Relaxed structures from a DFT study of B on Be's site next to B on Be's site in BeO (P63mc)

They can include metastable forms and reference structures, such as a clean host or a free molecule. Learned potentials proposed many of the starting structures, and made any amorphous part.

A periodic cell (B2Be148O150, charge +2), relaxed in DD-r2SCAN (33.8% exact exchange):
300
Lattice="13.3467 0 0 -6.6734 11.5586 0 0 0 12.998" pbc="T T T"
Be 0.004 1.54 0.005
Be 2.666 1.541 0.004
Be 5.328 1.536 0.01
Be 10.687 1.533 0.008
Be -1.32 3.86 0.004
Be 1.336 3.856 0.003
Be 3.992 3.858 0.005
Be -2.657 6.175 0.004
Be 0.006 6.169 0.005
Be 2.666 6.167 0.004
Be 5.326 6.175 0.006
Be 8.005 6.178 0.008
Be -4.004 8.482 0.005
Be -1.332 8.478 0.004
Be 1.335 8.474 0.004
Be 4.001 8.476 0.003
Be 6.67 8.481 0.005
Be -5.339 10.789 0.004
Be -2.672 10.787 0.004
Be -0.002 10.776 0.005
Be 2.671 10.773 0.006
Be 5.34 10.784 0.005
O -0.002 1.542 1.637
O 2.669 1.542 1.637
O 5.338 1.542 1.633
O 10.677 1.543 1.629
O 8.008 1.554 1.601
O 6.684 3.848 1.601
O 9.333 3.848 1.598
O -1.339 3.853 1.631
O 1.333 3.853 1.637
O 4.006 3.852 1.634
O -2.673 6.163 1.631
O -0.002 6.164 1.638
O 2.669 6.164 1.637
O 5.34 6.163 1.634
O 8.008 6.164 1.629
O -4.005 8.476 1.637
O -1.337 8.477 1.637
O 1.333 8.478 1.637
O 4.004 8.477 1.636
O 6.673 8.476 1.637
O -5.34 10.788 1.638
O -2.67 10.789 1.637
O 0 10.792 1.634
O 2.668 10.792 1.634
O 5.337 10.789 1.637
Be 1.334 0.77 2.168
Be 3.998 0.768 2.169
Be 6.669 0.769 2.16
Be 9.345 0.769 2.159
Be 12.016 0.768 2.168
Be 0.002 3.081 2.168
Be 2.667 3.081 2.169
Be 5.334 3.08 2.16
Be 8.006 3.082 2.153
Be 10.681 3.08 2.155
Be -1.333 5.396 2.166
Be 1.335 5.394 2.169
Be 4.001 5.395 2.168
Be 6.673 5.398 2.159
Be 9.341 5.4 2.155
Be -2.67 7.709 2.168
Be -0.001 7.707 2.169
Be 2.668 7.706 2.168
Be 5.337 7.709 2.169
Be 8.007 7.712 2.168
Be -4.006 10.019 2.168
Be -1.338 10.017 2.169
Be 1.333 10.015 2.168
Be 4.005 10.016 2.169
Be 6.673 10.019 2.169
O 1.332 0.772 3.805
O 4.004 0.772 3.804
O 6.676 0.774 3.797
O 9.339 0.775 3.798
O 12.007 0.773 3.806
O -0.005 3.084 3.806
O 2.668 3.083 3.805
O 5.342 3.084 3.797
O 8.006 3.082 3.787
O 10.674 3.083 3.792
O -1.339 5.392 3.806
O 1.332 5.394 3.806
O 4.004 5.393 3.804
O 6.674 5.39 3.798
O 9.341 5.392 3.792
O -2.671 7.702 3.806
O -0.002 7.705 3.805
O 2.668 7.706 3.805
O 5.338 7.704 3.805
O 8.007 7.702 3.806
O -4.005 10.016 3.805
O -1.335 10.018 3.805
O 1.333 10.019 3.804
O 4.002 10.019 3.805
O 6.671 10.017 3.806
Be 0 1.541 4.332
Be 2.667 1.541 4.332
Be 5.336 1.54 4.326
Be 8.006 1.537 4.317
Be 10.676 1.539 4.322
Be -1.334 3.854 4.324
Be 1.334 3.854 4.333
Be 4.001 3.854 4.329
Be 6.668 3.854 4.317
Be 9.343 3.854 4.293
Be -2.669 6.166 4.324
Be 0.001 6.166 4.331
Be 2.667 6.166 4.332
Be 5.334 6.166 4.328
Be 8.005 6.166 4.322
Be -4.005 8.478 4.332
Be -1.335 8.476 4.333
Be 1.333 8.475 4.332
Be 4.001 8.476 4.332
Be 6.671 8.477 4.332
Be -5.34 10.788 4.333
Be -2.671 10.787 4.332
Be -0.002 10.786 4.329
Be 2.668 10.785 4.328
Be 5.337 10.787 4.332
O 9.34 3.852 5.942
O -0.005 1.543 5.973
O 2.668 1.541 5.972
O 5.341 1.543 5.971
O 8.009 1.551 5.974
O 10.669 1.554 5.982
O -1.353 3.848 5.983
O 6.682 3.85 5.974
O 1.328 3.851 5.975
O 4.008 3.85 5.973
O -2.683 6.153 5.983
O -0.007 6.161 5.972
O 2.668 6.163 5.971
O 5.342 6.161 5.972
O 8.014 6.152 5.982
O -4.006 8.472 5.973
O -1.341 8.473 5.975
O 1.332 8.477 5.971
O 4.003 8.477 5.972
O 6.675 8.472 5.974
O -5.341 10.788 5.972
O -2.671 10.788 5.972
O -0.001 10.794 5.973
O 2.667 10.795 5.972
O 5.335 10.793 5.974
Be 8.017 3.088 6.424
Be 10.661 3.089 6.448
Be 9.34 5.378 6.448
Be 1.333 0.769 6.496
Be 3.999 0.769 6.494
Be 6.668 0.77 6.488
Be 9.341 0.764 6.488
Be 12.013 0.772 6.494
Be -0.003 3.079 6.496
Be 2.666 3.08 6.496
Be 5.335 3.079 6.488
Be -1.333 5.396 6.494
Be 1.333 5.394 6.497
Be 4 5.394 6.494
Be 6.666 5.397 6.488
Be -2.674 7.706 6.496
Be -0.002 7.706 6.497
Be 2.667 7.705 6.497
Be 5.336 7.707 6.496
Be 8.009 7.707 6.494
Be -4.007 10.018 6.496
Be -1.339 10.017 6.496
Be 1.332 10.015 6.494
Be 4.003 10.016 6.496
Be 6.673 10.018 6.496
O 1.328 0.774 8.137
O 4.008 0.774 8.136
O 6.692 0.798 8.146
O 9.332 0.779 8.149
O 11.99 0.793 8.139
O -0.033 3.087 8.142
O 2.67 3.083 8.138
O 5.371 3.086 8.146
O -1.34 5.392 8.142
O 1.331 5.393 8.137
O 4.005 5.391 8.137
O 6.674 5.382 8.149
O -2.683 7.676 8.142
O -0.004 7.705 8.137
O 2.667 7.705 8.137
O 5.339 7.701 8.139
O 8.016 7.677 8.139
O -4.005 10.011 8.137
O -1.334 10.019 8.138
O 1.332 10.021 8.137
O 3.999 10.022 8.139
O 6.671 10.017 8.137
O 8.11 3.142 8.151
O 10.54 3.149 8.197
O 9.331 5.243 8.197
Be 8.019 1.533 8.64
B 9.316 3.838 8.64
Be 6.671 3.868 8.64
Be -0.003 1.542 8.668
Be 2.666 1.54 8.664
Be 5.332 1.538 8.662
Be 10.661 1.512 8.68
Be -1.323 3.883 8.683
Be 1.333 3.856 8.664
Be 4.002 3.856 8.661
Be -2.638 6.161 8.683
Be 0.01 6.171 8.667
Be 2.667 6.166 8.664
Be 5.324 6.169 8.664
Be 7.974 6.166 8.68
Be -4.005 8.475 8.668
Be -1.334 8.475 8.664
Be 1.333 8.475 8.664
Be 4 8.475 8.663
Be 6.67 8.476 8.663
Be -5.34 10.788 8.665
Be -2.673 10.786 8.664
Be 0.001 10.786 8.661
Be 2.665 10.774 8.664
Be 5.336 10.786 8.664
O 9.235 3.791 10.214
O -0.003 1.543 10.303
O 2.669 1.542 10.302
O 5.337 1.541 10.303
O 10.676 1.541 10.303
O 8.007 1.674 10.324
O 4.029 3.849 10.3
O 6.787 3.786 10.324
O -1.356 3.853 10.302
O 1.334 3.853 10.3
O -2.681 6.147 10.302
O 5.353 6.144 10.303
O -0.005 6.163 10.303
O 2.673 6.162 10.302
O 8.007 6.164 10.303
O -4.005 8.474 10.303
O -1.336 8.477 10.3
O 1.333 8.482 10.302
O 4.003 8.477 10.301
O 6.673 8.474 10.3
O -5.34 10.788 10.302
O -2.669 10.789 10.302
O 0.008 10.813 10.3
O 2.658 10.812 10.303
O 5.336 10.79 10.3
Be 1.336 0.768 10.834
Be 3.987 0.762 10.835
Be 6.629 0.762 10.849
Be 12.031 0.757 10.839
Be 5.309 3.05 10.849
Be 10.727 3.043 10.845
Be 0.012 3.078 10.837
Be 2.668 3.079 10.832
B 7.983 3.069 10.808
Be -1.326 5.4 10.846
Be 1.337 5.396 10.835
Be 4.001 5.394 10.837
Be 9.332 5.458 10.845
Be -2.668 7.72 10.837
Be 0.002 7.708 10.835
Be 2.668 7.706 10.834
Be 5.337 7.71 10.834
Be 8.005 7.731 10.839
Be -4.006 10.021 10.834
Be -1.339 10.019 10.832
Be 1.333 10.017 10.837
Be 4.006 10.015 10.834
Be 6.674 10.019 10.833
Be 9.376 0.761 10.854
Be 6.681 5.43 10.854
O 8.026 3.093 12.287
O 10.672 3.085 12.445
O 9.342 5.389 12.445
O 1.334 0.772 12.468
O 4.005 0.772 12.467
O 6.675 0.777 12.459
O 9.343 0.773 12.461
O 12.01 0.772 12.467
O -0.002 3.084 12.465
O 2.671 3.084 12.465
O 5.344 3.082 12.459
O -1.335 5.395 12.468
O 1.334 5.394 12.468
O 4.005 5.393 12.468
O 6.675 5.394 12.461
O -2.67 7.705 12.465
O -0.001 7.707 12.468
O 2.668 7.706 12.468
O 5.338 7.705 12.466
O 8.008 7.705 12.467
O -4.004 10.018 12.468
O -1.333 10.02 12.465
O 1.334 10.02 12.468
O 4.002 10.019 12.466
O 6.672 10.018 12.467
Be 8.01 1.502 12.984
Be 6.64 3.876 12.984
Be 9.376 3.873 12.981

A periodic cell (B2Be148O150), relaxed in DD-r2SCAN (33.8% exact exchange):
300
Lattice="13.3467 0 0 -6.6734 11.5586 0 0 0 12.998" pbc="T T T"
Be 0.005 1.535 0.002
Be 2.669 1.534 0.006
Be 5.335 1.52 0.023
Be 8.013 1.507 0.032
Be 10.686 1.525 0.014
Be -1.332 3.845 0.004
Be 1.335 3.848 0.003
Be 4.001 3.846 0.009
Be 6.672 3.826 0.019
Be 9.35 3.837 0.013
Be 1.328 8.463 0.002
Be -2.676 10.773 0.002
Be -0.005 10.767 0.013
Be 2.672 10.768 0.011
O 0.003 1.541 1.639
O 2.673 1.542 1.644
O 10.679 1.536 1.646
O -1.334 3.849 1.641
O 6.675 3.847 1.644
O 9.344 3.846 1.641
O 1.337 3.851 1.641
O 4.008 3.85 1.643
O -2.675 6.157 1.624
O -0.006 6.159 1.635
O 2.665 6.161 1.634
O 5.337 6.161 1.626
O 8.005 6.16 1.616
O -4.009 8.472 1.611
O -1.341 8.47 1.634
O 1.328 8.47 1.637
O 4 8.473 1.626
O 6.675 8.475 1.606
O -5.338 10.79 1.627
O -2.67 10.787 1.638
O -0.003 10.781 1.647
O 2.667 10.781 1.643
O 5.339 10.786 1.631
O 5.341 1.538 1.654
O 8.008 1.53 1.658
Be 5.34 7.711 2.147
Be 8.005 7.711 2.144
Be 1.338 0.771 2.168
Be 4.005 0.77 2.178
Be 6.671 0.763 2.185
Be 9.346 0.763 2.178
Be 12.017 0.768 2.169
Be 0.003 3.082 2.172
Be 2.673 3.084 2.176
Be 5.341 3.082 2.182
Be 8.01 3.078 2.178
Be 10.68 3.079 2.174
Be -1.341 5.392 2.167
Be 1.331 5.393 2.169
Be 4 5.394 2.164
Be 6.672 5.397 2.16
Be 9.341 5.392 2.159
Be -2.678 7.701 2.156
Be -0.007 7.701 2.167
Be 2.666 7.703 2.162
Be -4.006 10.016 2.156
Be -1.34 10.011 2.17
Be 1.332 10.01 2.172
Be 4.006 10.015 2.163
Be 6.676 10.017 2.153
O 1.343 0.784 3.805
O 4.016 0.787 3.817
O 6.673 0.776 3.821
O 9.342 0.774 3.812
O 12.015 0.779 3.803
O 0.004 3.089 3.809
O 2.681 3.094 3.816
O 5.352 3.098 3.822
O 8.008 3.088 3.815
O 10.677 3.085 3.811
O -1.342 5.396 3.807
O 1.33 5.398 3.806
O 3.998 5.4 3.796
O 6.673 5.411 3.79
O 9.344 5.393 3.789
O -2.673 7.704 3.793
O -0.006 7.705 3.803
O 2.664 7.71 3.797
O 5.334 7.725 3.774
O 8.008 7.728 3.769
O -3.999 10.034 3.79
O -1.336 10.019 3.805
O 1.331 10.019 3.806
O 4.002 10.027 3.795
O 6.676 10.033 3.787
Be 0.006 1.548 4.336
Be 8.009 1.544 4.341
Be 10.68 1.543 4.337
Be 2.678 1.553 4.343
Be -1.334 3.857 4.337
Be 1.341 3.859 4.341
Be 4.019 3.867 4.349
Be 6.686 3.883 4.343
Be 9.342 3.859 4.336
Be -2.68 6.167 4.335
Be -0.008 6.166 4.336
Be 2.665 6.172 4.331
Be 5.328 6.192 4.305
Be 8.018 6.197 4.303
Be -4.004 8.493 4.322
Be -1.343 8.477 4.332
Be 1.328 8.477 4.332
Be 3.999 8.488 4.321
Be 6.672 8.493 4.318
Be -5.335 10.798 4.329
Be -2.666 10.801 4.336
Be -0.003 10.789 4.339
Be 2.667 10.789 4.333
Be 5.34 10.795 4.328
Be 5.349 1.563 4.357
O 5.307 6.218 5.916
O 8.036 6.222 5.9
O -3.983 8.517 5.937
O 6.655 8.512 5.936
O 8.009 1.549 5.985
O 10.675 1.546 5.974
O 0.007 1.554 5.972
O 2.688 1.565 5.979
O 5.369 1.593 6.01
O -1.336 3.855 5.976
O 1.35 3.861 5.979
O 4.046 3.875 6.001
O 6.715 3.921 5.998
O 9.334 3.85 5.985
O -2.695 6.16 5.984
O -0.015 6.163 5.976
O 2.661 6.175 5.969
O -1.342 8.479 5.968
O 1.32 8.479 5.968
O 3.98 8.503 5.951
O -5.332 10.813 5.963
O -2.652 10.823 5.97
O -0.002 10.795 5.975
O 2.658 10.796 5.968
O 5.331 10.808 5.961
Be 6.681 5.545 6.433
Be 1.349 0.79 6.501
Be 4.027 0.805 6.51
Be 6.679 0.771 6.514
Be 9.347 0.767 6.503
Be 12.018 0.78 6.499
Be 0.01 3.092 6.502
Be 2.702 3.105 6.513
Be 8.005 3.082 6.494
Be 10.678 3.083 6.499
Be 5.417 3.156 6.541
Be -1.358 5.397 6.505
Be 1.33 5.403 6.501
Be 4.014 5.43 6.493
Be 9.284 5.411 6.484
Be -2.692 7.717 6.492
Be -0.014 7.707 6.498
Be 2.66 7.719 6.494
Be 5.326 7.758 6.484
Be 8.011 7.769 6.528
Be -3.993 10.044 6.499
Be -1.34 10.022 6.499
Be 1.328 10.017 6.5
Be 3.998 10.034 6.493
Be 6.675 10.041 6.495
O 6.686 5.928 7.943
O 9.354 0.743 8.145
O 1.358 0.811 8.137
O 4.053 0.832 8.148
O 12.017 0.793 8.137
O 0.013 3.099 8.14
O 10.674 3.069 8.143
O -1.395 5.391 8.142
O 1.325 5.401 8.138
O 4.025 5.439 8.132
O -2.695 7.698 8.126
O -0.02 7.698 8.136
O 2.649 7.718 8.133
O 5.273 7.826 8.116
O 8.028 7.968 8.061
O -1.339 10.011 8.138
O 1.327 10.007 8.141
O 3.988 10.048 8.131
O -3.964 10.099 8.13
O 6.658 10.096 8.124
O 6.679 0.736 8.158
O 8.005 2.929 8.221
O 2.738 3.117 8.15
O 5.57 3.218 8.238
O 9.156 5.313 8.15
Be 5.33 6.302 8.623
Be -4.028 8.523 8.631
Be 6.695 8.519 8.609
Be -5.329 10.813 8.649
Be 8.022 1.417 8.712
Be 10.686 1.524 8.674
Be 0.012 1.553 8.665
Be 2.699 1.57 8.671
Be 5.396 1.559 8.697
Be 9.353 3.776 8.695
Be -1.336 3.852 8.668
Be 1.36 3.864 8.666
Be 4.088 3.918 8.691
B 7.681 5.359 8.739
Be -2.763 6.174 8.664
Be -0.031 6.16 8.662
Be 2.666 6.179 8.659
Be -1.361 8.463 8.659
Be 1.316 8.466 8.665
Be 3.974 8.52 8.661
Be -2.652 10.82 8.667
Be -0.01 10.755 8.675
Be 2.668 10.77 8.671
Be 5.336 10.808 8.66
B 6.977 3.787 8.885
O 7.933 6.021 10.181
O 0.005 1.539 10.304
O 2.679 1.541 10.309
O 5.342 1.503 10.322
O 8.024 1.468 10.343
O 10.683 1.517 10.313
O -1.336 3.839 10.304
O 1.344 3.849 10.303
O 4.03 3.844 10.317
O 9.35 3.789 10.325
O -2.717 6.137 10.289
O 5.342 6.14 10.28
O -0.02 6.151 10.299
O 2.666 6.156 10.299
O -4.016 8.461 10.286
O -1.353 8.456 10.299
O 1.321 8.459 10.304
O 3.992 8.469 10.304
O 6.661 8.466 10.275
O -5.338 10.788 10.294
O -2.67 10.779 10.307
O -0.006 10.757 10.314
O 2.669 10.76 10.311
O 5.336 10.782 10.303
O 6.701 3.684 10.356
Be 7.985 7.671 10.716
Be 3.997 0.747 10.842
Be 1.34 0.765 10.829
Be 12.024 0.756 10.835
Be 0.007 3.076 10.832
Be 2.675 3.079 10.835
Be 10.698 3.05 10.849
Be 6.632 5.341 10.846
Be 9.318 5.342 10.813
Be -1.354 5.381 10.824
Be 1.327 5.389 10.829
Be 4.002 5.391 10.828
Be -2.696 7.691 10.817
Be -0.016 7.692 10.829
Be 2.662 7.698 10.83
Be 5.338 7.7 10.81
Be -4.014 10.002 10.818
Be -1.347 9.995 10.835
Be 1.331 9.993 10.84
Be 4.009 10.002 10.835
Be 6.676 10.005 10.811
Be 6.673 0.725 10.863
Be 9.363 0.724 10.857
Be 5.315 3.011 10.867
Be 8.061 2.981 10.909
O 9.325 5.37 12.447
O 7.999 7.664 12.405
O 6.672 0.75 12.491
O 9.351 0.75 12.488
O 1.338 0.766 12.468
O 4.002 0.759 12.478
O 12.019 0.762 12.472
O 8.018 3.047 12.505
O 0.003 3.078 12.47
O 2.671 3.077 12.472
O 5.336 3.06 12.487
O 10.683 3.066 12.48
O -1.346 5.383 12.461
O 1.328 5.388 12.466
O 4 5.385 12.466
O 6.661 5.359 12.455
O -2.678 7.688 12.455
O -0.009 7.694 12.467
O 2.663 7.696 12.467
O 5.334 7.689 12.451
O -4.009 10.004 12.458
O -1.341 10.002 12.473
O 1.332 10.004 12.476
O 4.006 10.006 12.47
O 6.676 10.005 12.454
Be 8 6.149 12.979
Be -2.681 6.153 12.985
Be -0.009 6.156 12.996
Be 2.663 6.158 12.996
Be 5.33 6.156 12.992
Be -4.019 8.456 12.965
Be -1.346 8.462 12.995
Be 4.002 8.465 12.99
Be 6.677 8.459 12.962
Be -5.34 10.779 12.988
Be 5.344 10.776 12.994

A periodic cell (B2Be148O150, charge -1, net moment 1 μB), relaxed in DD-r2SCAN (33.8% exact exchange):
300
Lattice="13.3467 0 0 -6.6734 11.5586 0 0 0 12.998" pbc="T T T"
Be 0.007 1.537 0.002
Be 5.341 1.532 0.006
Be 8.018 1.512 0.035
Be 10.689 1.528 0.02
Be -1.323 3.848 0.012
Be 6.681 3.832 0.012
Be 9.362 3.841 0.028
Be -2.667 6.161 -0.001
Be 0.003 6.159 -0.001
Be 1.336 8.467 0
Be 0 10.776 0.007
Be 2.676 10.772 0.01
O 0.001 1.541 1.64
O 2.67 1.541 1.634
O 5.341 1.539 1.643
O 6.677 3.849 1.644
O -1.332 3.852 1.648
O 1.337 3.853 1.636
O 4.009 3.85 1.633
O -2.668 6.162 1.633
O 0 6.162 1.636
O 2.67 6.162 1.63
O 5.341 6.162 1.627
O 8.01 6.163 1.629
O -4.005 8.474 1.618
O -1.335 8.472 1.634
O 1.334 8.472 1.636
O 4.004 8.474 1.629
O 6.676 8.476 1.614
O -5.339 10.79 1.628
O -2.668 10.786 1.632
O 0 10.782 1.642
O 2.67 10.783 1.645
O 5.339 10.787 1.635
O 8.011 1.531 1.662
O 10.679 1.537 1.653
O 9.349 3.85 1.655
Be 1.337 0.771 2.167
Be 4.004 0.77 2.167
Be 6.672 0.765 2.179
Be 9.345 0.765 2.185
Be 12.015 0.769 2.174
Be 0.003 3.082 2.172
Be 2.673 3.082 2.166
Be 5.341 3.083 2.178
Be 8.007 3.081 2.187
Be 10.68 3.081 2.184
Be -1.335 5.394 2.172
Be 1.337 5.393 2.166
Be 4.005 5.393 2.161
Be 6.674 5.393 2.169
Be 9.345 5.394 2.17
Be -2.673 7.705 2.16
Be -0.001 7.703 2.167
Be 2.671 7.703 2.163
Be 5.342 7.707 2.154
Be 8.007 7.711 2.153
Be -4.005 10.017 2.157
Be -1.337 10.014 2.167
Be 1.334 10.012 2.172
Be 4.006 10.014 2.167
Be 6.675 10.016 2.158
O 1.333 0.778 3.801
O 4.002 0.776 3.796
O 6.674 0.77 3.807
O 9.339 0.775 3.817
O 12.008 0.778 3.808
O -0.005 3.087 3.807
O 2.666 3.087 3.797
O 5.341 3.091 3.81
O 8 3.089 3.823
O 10.671 3.086 3.819
O -1.338 5.397 3.807
O 1.331 5.398 3.801
O 3.999 5.402 3.788
O 6.671 5.403 3.797
O 9.346 5.394 3.796
O -2.67 7.706 3.792
O -0.003 7.706 3.801
O 2.665 7.709 3.796
O 5.334 7.719 3.781
O 8.006 7.724 3.775
O -4.005 10.028 3.787
O -1.336 10.018 3.799
O 1.332 10.017 3.804
O 4 10.025 3.799
O 6.671 10.029 3.791
Be -0.002 1.546 4.338
Be 2.67 1.548 4.336
Be 5.338 1.546 4.341
Be 10.672 1.546 4.347
Be -1.341 3.857 4.344
Be 1.334 3.857 4.336
Be 4.002 3.862 4.336
Be -2.676 6.17 4.337
Be -0.004 6.166 4.337
Be 2.669 6.168 4.333
Be 5.332 6.181 4.322
Be 8.014 6.189 4.314
Be -4.006 8.488 4.326
Be -1.34 8.478 4.332
Be 1.332 8.477 4.334
Be 4.001 8.483 4.328
Be 6.67 8.487 4.327
Be -5.339 10.794 4.331
Be -2.672 10.795 4.331
Be -0.004 10.789 4.338
Be 2.665 10.791 4.338
Be 5.336 10.794 4.334
Be 8 1.548 4.351
Be 6.667 3.873 4.372
Be 9.33 3.86 4.354
O 3.986 3.875 5.948
O 5.316 6.202 5.934
O 8.041 6.212 5.904
O -3.984 8.506 5.936
O 6.653 8.505 5.942
O 5.343 1.534 5.951
O -0.008 1.552 5.971
O 2.668 1.553 5.968
O 7.996 1.551 5.987
O 10.664 1.552 5.982
O -1.35 3.859 5.978
O 1.322 3.861 5.967
O 6.67 3.898 6.017
O 9.318 3.861 5.998
O -2.679 6.169 5.975
O -0.011 6.166 5.972
O 2.659 6.175 5.966
O -1.336 8.478 5.964
O 1.326 8.479 5.967
O 3.984 8.497 5.955
O -5.341 10.803 5.962
O -2.665 10.798 5.957
O -0.002 10.786 5.97
O 2.657 10.797 5.97
O 5.325 10.806 5.964
Be 1.334 0.782 6.501
Be 4.008 0.78 6.505
Be 6.658 0.772 6.509
Be 9.33 0.775 6.511
Be 12.003 0.782 6.505
Be -0.009 3.092 6.504
Be 2.671 3.097 6.508
Be 5.319 3.091 6.547
Be 7.963 3.091 6.538
Be 10.657 3.095 6.519
Be -1.352 5.401 6.507
Be 1.331 5.399 6.5
Be 4.014 5.405 6.492
Be 9.303 5.427 6.487
Be 6.69 5.51 6.485
Be -2.684 7.721 6.494
Be -0.009 7.708 6.498
Be 2.665 7.713 6.497
Be 5.329 7.739 6.498
Be 8.009 7.755 6.538
Be -4.001 10.031 6.5
Be -1.342 10.021 6.497
Be 1.326 10.018 6.502
Be 3.995 10.03 6.498
Be 6.668 10.033 6.501
O 6.778 5.978 7.972
O 3.982 0.739 8.135
O 6.663 0.736 8.146
O 1.324 0.794 8.133
O 9.341 0.75 8.15
O 11.998 0.794 8.141
O 5.147 2.951 8.066
O -0.019 3.097 8.14
O 2.624 3.099 8.137
O -1.373 5.403 8.144
O 1.326 5.403 8.136
O 4.032 5.414 8.122
O 9.257 5.405 8.146
O -2.673 7.717 8.129
O -0.009 7.703 8.135
O 2.655 7.712 8.134
O 5.278 7.806 8.125
O 8.042 7.99 8.065
O -1.336 10.007 8.135
O 1.328 10.008 8.141
O 3.984 10.043 8.135
O -3.977 10.082 8.13
O 6.645 10.09 8.127
O 8.033 2.955 8.215
O 10.665 3.091 8.157
Be 5.309 1.544 8.644
Be 4.038 3.839 8.639
Be 5.377 6.247 8.625
Be -4.017 8.528 8.637
Be 6.697 8.509 8.614
Be -5.339 10.804 8.647
Be 7.994 1.453 8.706
Be 10.667 1.544 8.677
Be -0.005 1.553 8.663
Be 2.672 1.553 8.652
Be 9.318 3.835 8.727
Be -1.349 3.86 8.673
Be 1.326 3.859 8.663
Be -2.726 6.196 8.667
Be -0.015 6.165 8.662
Be 2.687 6.163 8.652
Be -1.346 8.472 8.66
Be 1.326 8.468 8.664
Be 3.983 8.508 8.662
Be -2.669 10.797 8.665
Be -0.013 10.77 8.668
Be 2.663 10.779 8.67
Be 5.327 10.808 8.662
B 7.824 5.456 8.79
B 7.208 3.956 8.984
O 7.997 6.103 10.229
O 0.003 1.541 10.306
O 2.675 1.539 10.301
O 5.342 1.508 10.309
O 8.029 1.485 10.345
O 10.686 1.525 10.32
O -1.323 3.848 10.314
O 4.029 3.842 10.302
O 1.34 3.853 10.307
O 5.365 6.143 10.288
O -2.684 6.155 10.304
O -0.003 6.159 10.302
O 2.679 6.156 10.296
O -3.997 8.477 10.297
O -1.337 8.465 10.303
O 1.332 8.463 10.305
O 4 8.47 10.306
O 6.67 8.474 10.283
O -5.337 10.789 10.297
O -2.665 10.778 10.311
O 0 10.766 10.312
O 2.672 10.767 10.313
O 5.336 10.786 10.306
O 6.764 3.729 10.404
O 9.392 3.809 10.37
Be 8.006 7.694 10.737
Be 6.67 0.744 10.846
Be 1.341 0.768 10.823
Be 4.006 0.759 10.827
Be 12.022 0.76 10.836
Be 5.345 3.034 10.81
Be 0.013 3.08 10.834
Be 2.686 3.081 10.82
Be -1.336 5.389 10.83
Be 1.341 5.39 10.825
Be 4.022 5.38 10.808
Be 6.669 5.358 10.847
Be 9.354 5.364 10.843
Be -2.678 7.704 10.823
Be -0.003 7.698 10.83
Be 2.673 7.695 10.826
Be 5.349 7.697 10.808
Be -4.006 10.012 10.821
Be -1.338 10.005 10.832
Be 1.335 10.001 10.836
Be 4.01 10.004 10.834
Be 6.677 10.009 10.813
Be 9.361 0.735 10.854
Be 8.085 2.999 10.931
Be 10.715 3.058 10.862
O 8.009 7.681 12.425
O 1.338 0.768 12.466
O 4.006 0.764 12.472
O 6.678 0.756 12.487
O 9.356 0.753 12.491
O 12.021 0.763 12.477
O 8.038 3.049 12.529
O 0.008 3.079 12.474
O 2.676 3.079 12.466
O 5.349 3.068 12.47
O 10.698 3.067 12.497
O -1.334 5.388 12.471
O 1.338 5.391 12.466
O 4.011 5.387 12.46
O 6.679 5.375 12.467
O 9.343 5.382 12.472
O -2.668 7.697 12.464
O 0 7.699 12.469
O 2.671 7.698 12.466
O 5.342 7.694 12.455
O -4.005 10.011 12.464
O -1.334 10.008 12.472
O 1.338 10.007 12.476
O 4.009 10.008 12.473
O 6.677 10.01 12.459
Be 2.673 1.538 12.994
Be 1.344 3.849 12.996
Be 4.014 3.845 12.99
Be 2.676 6.157 12.99
Be 5.341 6.157 12.99
Be 8.01 6.159 12.992
Be -4.011 8.465 12.974
Be -1.336 8.469 12.996
Be 4.009 8.466 12.99
Be 6.681 8.464 12.97
Be -5.337 10.783 12.989
Be -2.671 10.781 12.994
Be 5.346 10.778 12.996
